{"compound": "monoclinic hafnium oxide", "system": "defect pair of a substitutional tin impurity at the hafnium site and a substitutional sulfur impurity at the oxygen site, in its lowest form at each charge", "method": "DFT-r2SCAN", "remark": "not checked against measurements", "algebraically smallest eigenvalue of P_ij, the elastic dipole tensor, in the +2 charge state with E_F at the valence-band edge (positive if the crystal expands) [eV]": 3.5, "intermediate principal value of the force dipole tensor (elastic dipole, positive for dilation of the crystal) in the +2 charge state, E_F at the valence band top [eV]": 11.6, "maximum eigenvalue of the elastic dipole tensor P_ij for q = +2 and E_F = E_VBM (positive = expansive) [eV]": 17.8}
{"compound": "a-InGaZnO4 with OH coverage of 6.9 nm⁻²", "system": "N atom (in C7H12NOZr; bonded to 2 C and Zr, and to Ga of the surface) of the adsorbed product of the step O-Zr(C5H5)(NMe2)2* + H2O → O-Zr(C5H5)(NMe2)(OH)* + HNMe2 (earlier: ZrCp(NMe2)3 binds at O-H and loses NMe2 as HNMe2), coverage 0.86 per nm²", "method": "HSE06 ΔSCF on r2SCAN+rVV10 geometries", "remark": "its lab check passed, but had no case like this; one small patch, and a learned potential made the glass; the surface is metastable, as it has a lower form; the product may have lower forms", "N 1s binding energy (referenced to the vacuum level of the adsorbate-free surface, calibrated to one measured line) [eV]": 403.47}
{"compound": "amorphous In-Ga-Zn oxide (In:Ga:Zn = 3:2:1)", "system": "O atom (neighbours Ga at 1.85 Å (which has 4 O), In at 2.15 Å (5 O), In at 2.28 Å (6 O)), defect-free, quenched sample 6, 1 eV broadening, energy scale calibrated to ZnO's measured peak", "method": "r2SCAN with a full core hole", "remark": "not checked against measurements; a learned potential made the glass", "maximum cross-section σ_max of the 1st of 2 O K-edge absorption peaks [Mb]": 1.17, "O K-edge XAS peak cross-section (peak 2 of 2) [Mb]": 0.89}
{"compound": "gaseous SiI2(NH2)2", "method": "ωB97X-D3(BJ)", "μ [D]": 2.34}
{"compound": "C-type yttrium oxide", "system": "substitutional bismuth impurity at the yttrium site, on the Y site with 6 O neighbours at a mean 2.28 Å, net spin 0 μB at charge +2 and 1 μB at charge +1", "method": "DFT-r2SCAN", "remark": "one charge is never the lowest (negative U); this method missed its lab check", "(+1/+2) double donor level above the valence band [eV]": 1.16, "(+1/+2) double donor level below the conduction band [eV]": 3.51}
{"compound": "hexagonal wurtzite CdSe (P6₃mc) containing 2.4×10²⁰ Cl per cm³ on Se sites, 1.39% of them", "system": "periodic array of neutral dopants, at the undoped r2SCAN+rVV10 lattice, no spin-orbit coupling", "method": "TASK on r2SCAN geometries", "remark": "not checked against measurements", "penetration of the Fermi level into the conduction band [eV]": 0.674}
{"compound": "amorphous-phase GeS2", "system": "one N2 molecule, at one cell's bottleneck, centred 2.39 Å from the nearest atom of the undisturbed glass, closest contact N to S 2.88 Å", "method": "rev-vdW-DF2 on r2SCAN+rVV10 geometries", "remark": "not checked against measurements; a learned potential made the glass; the top is approximate, as no saddle converged", "activation energy for permeation, from the gas phase to the top of the easiest path through the glass [eV]": 0.65, "bottleneck energy of the easiest diffusion path through the glass, relative to the most stable site [eV]": 0.81}
{"compound": "GaN", "space_group": "P63mc", "system": "Ca on Ga's site at the threading mixed (a+c) dislocation, Burgers vector 1/3⟨11-23⟩, line along [0001], glide plane (1-100), lowest core structure found, one defect per 10.4 Å of line", "method": "HSE06 on r2SCAN geometries", "remark": "not checked against measurements", "stable q (core site, E_F − E_V = E_g/2) [e]": -1, "lowest-formation-energy charge state in the bulk crystal, E_F at midgap [e]": -1, "core-site defect level (+1/0) above bulk E_v [eV]": 1.06, "core-site defect level (0/-1) above bulk E_v [eV]": 1.44, "ε(+1/0) − E_VBM in the bulk [eV]": 0.03, "ε(0/-1) − E_VBM in the bulk [eV]": 0.25}
{"compound": "dried amorphous SiO2, with strained, exposed Si and 1.4 free OH per nm²", "system": "surface Si atom (bonded to 4 O, and to N of the adsorbate; 1.0 Å below the adsorbate-free surface's top heavy atom) beside intact adsorbed Zr(NMe2)4, coverage 0.69 per nm²", "method": "PBEsol ΔSCF on r2SCAN+rVV10 geometries", "remark": "its lab check passed, but had no case like this; one small patch, and a learned potential made the glass; the surface is metastable, as it has a lower form", "Si 2p3/2 binding energy (referenced to the vacuum level of the adsorbate-free surface, calibrated to one measured line) [eV]": 108.23, "Si 2p3/2 core-level shift with respect to the substrate line [eV]": -0.34}
{"compound": "hydroxyl-terminated α-Al2O3(0001) at a bridging OH coverage of 15.3 nm⁻²", "system": "Cl atom (bonded to W; accepting 2 H bonds from O; one of 3 alike) of intact adsorbed WOCl4, coverage 0.73 per nm²", "method": "r2SCAN on r2SCAN+rVV10 geometries", "remark": "a bond of the surface opens", "Bader charge on Cl in the ground state [e]": -0.53, "spread of initial-state Cl 2p3/2 binding-energy shifts over like sites (maximum minus minimum) [eV]": 0.15}
{"compound": "surface step (CH3)2NNH2* → N(CH3)2* + NH2* on Mo (110) precovered by 1.7 C6H5C2H5 per nm²", "system": "1.75 nm² cell, PhEt: ethylbenzene", "method": "rev-vdW-DF2", "remark": "this method missed its lab check on clean surfaces' barriers; the search may have missed a lower arrangement of the layer; any barrier to entering the layer is left out", "transition-state energy referenced to the vapour-phase reactant [eV]": -0.90}
{"compound": "gold interstitial in amorphous Ti37Al27C36", "system": "relaxed from the largest voids, mean over sites", "method": "PBEsol on r2SCAN geometries", "remark": "the same calculation in r2SCAN missed its lab check; a learned potential made the glass; an estimate, as the glass settled further at some sites; single hops understate the barrier to diffusion", "E_sol at the TS of the minimum-barrier hop (vs. bulk Au) [eV]": 0.45}
{"compound": "Ge4Se3S", "space_group": "#2", "system": "substitutional niobium impurity at the germanium site, an ordered alloy, on the 2i site with 1 S + 2 Se neighbours at a mean 2.53 Å", "method": "r2SCAN+rVV10 with HSE06 band edges", "zero-phonon line (ZPL) for electron capture at q = +1 [eV]": 0.91, "structural relaxation energy after a defect of charge +1 captures an electron [eV]": 0.49, "classical barrier for electron capture by multiphonon emission at a center of charge +1 [eV]": 0.09}
{"compound": "C substituting for Si at the coincidence interface of tetragonal MoSi2(110) with N-terminated WC-type TaN(0001)", "system": "one solute atom per 0.71 nm², matched at 4:9 surface cells, rotated by 0.1°, TaN strained by 2.8% and 2.5%", "method": "DFT-r2SCAN", "remark": "not checked against measurements; an idealized interface, with no sites tried inside the TaN; the fracture surfaces are metastable; the host has moments that may be an artifact", "surface segregation energy of a substitutional solute from bulk MoSi2 onto the MoSi2 fracture surface (< 0 when bound) [eV]": -3.72}
{"compound": "gas-phase dissociative electron attachment e⁻ + Hf(NHMe)(NMe2)3 → Hf(NHMe)(NMe2)2⁻ + NMe2", "method": "r2SCAN-D4//ωB97X-D3(BJ)", "remark": "not checked against measurements", "0 K thermochemical limit for the reaction [eV]": 3.74}
{"compound": "silver interstitial in amorphous HfSiO4", "system": "charge +1, mean over cells' lowest sites", "method": "DFT-r2SCAN", "remark": "this method missed its lab check; a learned potential made the glass", "minimum interatomic distance to Ag [angstrom]": 2.37}